Simulation summary

Compound  Symmetry  Case  Functional  Result
monoclinic Zn2MnPd2O8  #12  at T = 300 K  DFT (r2SCAN)  percentage ratio of third-order to harmonic forces under classical thermal sampling 14; 4ph percentage of the scattering rate of heat-carrying modes 10; percent of lattice heat conduction due to interband phonon tunneling 3
orthorhombic Cd2GeP4  #62  holes  HSE06 + spin-orbit coupling  highest power factor normalised by the relaxation time at 300 K 6.9 ×10¹⁰ W/(m K² s); highest power factor normalised by the relaxation time at 600 K 20 ×10¹⁰ W/(m K² s); highest power factor normalised by the relaxation time at 900 K 37 ×10¹⁰ W/(m K² s)